Compound & Space group & Case & Theory & Remark & Result \\
\hline
(2×1) phase of H-covered Si(001) & - & reaction BCl3(g) + H* → BCl2* + HCl(g) (exchange with a surface group; the two bonds swap partners) at a surface Ge atom next to Ge, 2.36 nm² surface cell & ωB97M-V//r²SCAN+rVV10 with a CCSD(T) cluster correction & not checked against measurements & precursor-state adsorption energy before reaction (negative = bound) -0.31 eV; reaction energy from separated reactants to separated products 0.41 eV; energy change from separated reactants to products still adsorbed on the surface 0.26 eV; energy required to desorb the gaseous product 0.15 eV \\
unimolecular decomposition of CHBrI$_2$(g) to CHI$_2$(g) and Br(g) & - & - & ωB97M-V//ωB97X-D3(BJ) & not checked against measurements & energy required to break the bond at T = 0 K 2.45 eV \\
scandium- and fluorine-doped tetragonal ZrO$_2$ (space group P42/nmc) with Sc on 6.25% of the cation sites and F on 3.12% of the anion sites & - & zero external stress, random alloy modelled by one Zr$_{30}$Sc$_2$O$_{62}$F$_2$ SQS & r²SCAN+rVV10 & - & volume/cation 33.59 Å3 \\
wurtzite Al0.67Sc0.33N with B on 8.33% of the cation sites & - & (0001) film at +2% biaxial strain, one quasi-random Al28Sc16B4N48 cell & r²SCAN+rVV10 & - & volume/cation 22.71 Å3; lattice parameter ratio c/a 1.446; u$_{avg}$ (wurtzite internal parameter) 0.4142; mean in-plane stress (tensile positive) 5.4 GPa \\
ZrN & Fm-3m & Na migration by the vacancy mechanism, on Zr's site, paired with a vacancy of Zr & PBEsol on r²SCAN geometries & the same calculation in r2SCAN missed its lab check & extrinsic diffusion activation energy (fixed vacancy concentration) 3.98 eV \\
bare β-Si$_3$N$_4$ (0001) surface & - & surface Si atom (bonded to 3 N, and to S of the adsorbate; 0.3 Å below the adsorbate-free surface's top heavy atom) beside reacted EtSH (split into C2H5S (on N and Si) and H (on Si)), adsorbate coverage of 0.67 per nm² & r²SCAN+rVV10 & the surface is metastable, as it has a lower form; other products may be lower & shortest Si–N bond length 1.62 Å; longest Si–N bond length 1.80 Å; Si–S bond length to the adsorbate 2.36 Å \\
gaseous OsI & - & name: osmium monoiodide & r²SCAN-D4//ωB97X-D3(BJ) & not checked against measurements; includes a large, rough spin-orbit shift; an electronic state is unsure & adiabatic ionization energy 8.19 eV; AEA 1.89 eV \\
gaseous C2H3F & - & name: fluoroethylene & ωB97X-D3(BJ) & - & r(C–H) 1.083 Å; C–C distance 1.317 Å; r(C–F) 1.346 Å \\
amorphous GaZnO_x (Ga/Zn = 1/5) & - & O atom (bonded to 1 Ga and 2 Zn; 3.11 Å from the defect) at interstitial H (charge -1; as a hydroxyl; nearest metals Zn at 2.5 Å, Zn at 2.6 Å, Zn at 2.7 Å, Zn at 3.0 Å and Zn at 3.0 Å) & HSE06 on r²SCAN geometries & such values missed their lab check; a learned potential made the glass; it may ionize in a larger cell; metals trap two of the electrons, and in HSE06 such forms are almost never as stable as charge +1 & ¹⁷O quadrupole coupling C_Q (eQV_zz/h) 5.03 MHz \\
(Zn, Ti)-codoped w-AlN with Zn on 4.17% and Ti on 4.17% of cation sites & - & zero external stress, random alloy modelled by one Al$_{44}$Zn$_2$Ti$_2$N$_{48}$ SQS & HSE & not checked against measurements & a 3.121 Å; cell parameter c 4.981 Å \\
Al$_2$O$_3$ on the cation-terminated (001) face of In$_{0.5}$Ga$_{0.5}$As & - & O atom (bonded to 2 Al at 1.78 to 1.90 Å and 1 In at 2.05 Å; 4.7 Å from the defect's centre; 1.4 Å into the amorphous Al2O3 from the interface) at an O vacancy (charge 0; 4.5 Å into the amorphous Al2O3 from the interface) in a stack & r²SCAN ΔSCF on HSE06 geometries & atoms' shifts narrowly missed their lab check; one small model of the interface; the alloy is an ordered stand-in & O 1s BE shift vs. the same atom without the defect -0.04 eV \\
AlMe2(OiPr) adsorbed on hydroxylated monoclinic HfO2(-111), with 2.3 terminal OH, 2.3 bridging OH and 2.3 H2O per nm² & - & coverage 0.76 per nm², intact & r²SCAN+rVV10 & - & deformation energy of the substrate 1.04 eV; molecular deformation energy on adsorption 1.23 eV; interaction energy (E$_{int}$) of the distorted fragments, adsorbate and surface -4.60 eV; nonlocal correlation contribution to the adsorption energy (dispersion) -0.66 eV \\